Calculations on a (11-20) film of Co2NiSi3 (about 8 Å thick ({110} on the underlying cubic axes), with Mn for the outermost Co) with LDA yield a DOS within ~0.2 eV of E$_{F}$ of 0.644 states/eV per atom.